V5WMn4 in P4/mmm
functional: r²SCAN
resistivity times mean free path along worst axis: 159 ×10⁻¹⁶ Ω m²

Ag4Au3Mn in C2/m
functional: r²SCAN
resistivity times mean free path along worst axis: 16.8 ×10⁻¹⁶ Ω m²

Mn2RhTa3 in P4/mmm
functional: r²SCAN
resistivity times mean free path along worst axis: 35.0 ×10⁻¹⁶ Ω m²

CoY2 in Pnma
functional: r²SCAN
resistivity times mean free path along worst axis: 41.8 ×10⁻¹⁶ Ω m²

Cu4GeSi3Y2 in P-4m2
functional: r²SCAN
resistivity times mean free path along worst axis: 16.5 ×10⁻¹⁶ Ω m²

Fe2Pd6Ti in Fmmm
functional: r²SCAN
resistivity times mean free path along worst axis: 16.7 ×10⁻¹⁶ Ω m²
spin polarisation of current: 12 %

As3Se4 in C2/m
functional: r2SCAN+rVV10
resistivity times mean free path along worst axis: 74.3 ×10⁻¹⁶ Ω m²

LaScPt2Zn in I-4m2
functional: r²SCAN
resistivity times mean free path along worst axis: 18.2 ×10⁻¹⁶ Ω m²